Computed values

tetragonal CuO (P42/mmc, No. 131) was studied in DFT-PBEsol, where its average DOS within approximately ±0.2 eV of the Fermi level equals 0.561 states/eV per atom and its average Fermi velocity equals 2.953 10⁵ m/s.

Within DFT-PBEsol, the (001) surface of MoFe2B4 (Immm) (18.8 Å film) is found to have a work function of 4.67 eV.

Ta substituting for W in WAl4 (I4/m) (1 in 5) was studied in DFT-PBE, where its substitution energy E_sub equals -0.31 eV.

Within DFT-PBEsol, rhombohedral BaPbS2 (R-3m, No. 166) is found to have a cell parameter a of 4.342 Å, a unit-cell parameter c of 21.16 Å, a crystal density of 5.892 g cm⁻³, an average nearest-neighbour interatomic distance of 3.040 Å and a minimum interatomic distance of 3.015 Å.

orthorhombic TiSi (100) (Cmmm, No. 65) (5.4 Å film) was studied in DFT-r2SCAN, where its work function equals 3.95 eV.

Pb_Al in rhombohedral CdInAlO4 (R3m, No. 160) (1 in 4) was studied in DFT-PBE, where its substitution energy E_sub equals 5.65 eV.

Within PBE+D3(BJ), a sheet of WSSe (R3m) (2 layers) (remark: doubtful) is found to have an electron affinity of 3.28 eV.

The (010) surface of PdNiGe2 (P21/m) (7.0 Å film) was studied in DFT-PBE, where its work function equals 4.52 eV.

Within DFT (LDA), a (110) film of CsCl (about 8 Å thick, with Tl for the outermost Cs) is found to have an average nearest-neighbour interatomic distance of 3.260 Å, a thickness d from the bottommost to the topmost atom of 5.327 Å and a minimum distance d_min from a substitution site to any atom in the rest of the slab of 3.200 Å.

A neutral H interstitial in InAlN2 (Pmn21) (32-atom cell) was studied in DFT-PBE, where its maximum atomic displacement in the host lattice equals 0.225 Å.

Within LAK, triclinic SnGeCSi5 (P1, No. 1) is found to have an average DOS within approximately ±0.4 eV of the Fermi level of 0.092 states/eV per atom.

Within DFT-r2SCAN, monoclinic ordered Sc0.6Al0.4N (100) (C2/m, No. 12) (10.4 Å film) is found to have an electron affinity of 3.18 eV.

Within PBE+D3(BJ), neutral Se_Mo (next to 6 Se) in orthorhombic ordered MoSe1.5Te0.5 (Pmn21, No. 31) (24-atom cell, from the pure elements) is found to have a ΔE_f of 4.99 eV.

Cd_Mg in hexagonal MgGa3 (P63/mmc, No. 194) (1 in 6) was studied in DFT-PBEsol, where its average DOS within approximately ±0.4 eV of the Fermi level equals 0.401 states/eV per atom.

Within PET-OMat-S (machine-learned potential), InGa3C3 (P-6m2) is found to have an E_f of 0.65 eV atom⁻¹.

Within revPBE, a 2D form of orthorhombic ordered W0.5Mo0.5Se2 (Pmmn, No. 59) (1 layer) is found to have an electron affinity of 3.56 eV.

Si_Al (next to 8 Al, 2 Ta and 2 Ti) in tetragonal TiTaAl6 (P4/mmm, No. 123) (1 in 24) was studied in DFT-r2SCAN, where its average DOS within approximately ±0.4 eV of the Fermi level equals 0.261 states/eV per atom.

Within DFT-PBE, MnP-type NiSi (100) (Pnma, No. 62) (5.2 Å film) is found to have a work function of 4.92 eV. In experiments on NiSi (Pnma), the work function is 4.84 eV (approximate value).

The (001) surface of TiO2 (Pnma) (13.5 Å film) was studied in DFT-PBEsol, where its average nearest-neighbour interatomic distance equals 1.834 Å, its height difference between the highest and lowest nuclei in the film equals 12.26 Å and its minimum interatomic distance equals 1.776 Å.

Within DFT-PBEsol, neutral V_C (site 2 of 2) in rhombohedral Ti4C3N (R-3m, No. 166) (32-atom cell, from the pure elements) (remark: doubtful: it includes the strain energy of another functional's geometry) is found to have a ΔE_f of 1.04 eV.

orthorhombic LaSb2 (110) (Cmce, No. 64) (4.5 Å film) was studied in DFT-PBEsol, where its work function equals 4.30 eV.

orthorhombic ordered Ga0.5Al0.5As (010) (Pmc21, No. 26) (20.8 Å film) was studied in PBE0@PBE, where its electron affinity equals 3.31 eV.

Within DFT-r2SCAN, neutral O_i in tetragonal ThGeSe (I4/mmm, No. 139) (30-atom cell, from the pure elements) (remark: doubtful: the cells may differ in a second way, such as a distortion that only some of them made, so their differences needn't come from the stated change) is found to have a ΔE_f of -3.20 eV.

I_S (6-fold site) in a sheet of Sb2S3 (under -0.5% of biaxial strain in its plane, 16.7% I) was studied in HSEsol, where its computed largest E_g near the Fermi energy equals 0.548 eV and its computed E_gap (HOMO-LUMO) equals 0.000 eV.

Within optB88-vdW, neutral Nb_Te (site 2 of 4) in monoclinic Ta2NbSe2Te4 (Cm, No. 8) (27-atom cell) is found to have an average DOS within approximately ±0.4 eV of the Fermi level of 0.469 states/eV per atom.

Neutral Vac_V in tetragonal Ta2VC3 (I4/mmm, No. 139) (30-atom cell, from the pure elements) was studied in DFT-r2SCAN, where its ΔE_f equals 3.24 eV.

Within LAK, monoclinic Hf6ZrN7 (C2/m, No. 12) is found to have an average DOS within approximately ±0.4 eV of the Fermi level of 0.296 states/eV per atom.

TiN (110) (9.0 Å film) was studied in DFT-r2SCAN, where its work function equals 2.92 eV. As measured, TiN (Fm-3m) has a work function of 4.5 eV (approximate value).

orthorhombic Ti2NbVSi8 (C222, No. 21) was studied in DFT-PBE, where its E_f equals -0.53 eV atom⁻¹.

tetragonal Ni2B (101) (I4/mcm, No. 140) (4.8 Å film) was studied in vdW-DF2 (remark: doubtful: it includes the strain energy of another functional's geometry), where its surface energy σ equals 1.57 J/m2.

Within HSE06+D3(BJ), monoclinic InAl2AsSb2 (010) (Cm, No. 8) (4.4 Å film) is found to have an E_vac − E_VBM of 5.60 eV.

Neutral V_As (next to 2 Al and 2 In) in tetragonal ordered In0.25Al0.75As (P-4m2, No. 115) (32-atom cell) was studied in DFT-PBE (remark: doubtful: the moment doesn't fit the electron count, so bands are partly filled on this k-mesh), where its cell spin magnetic moment equals 0.692 μB and its largest atomic spin magnetic moment equals 0.058 μB.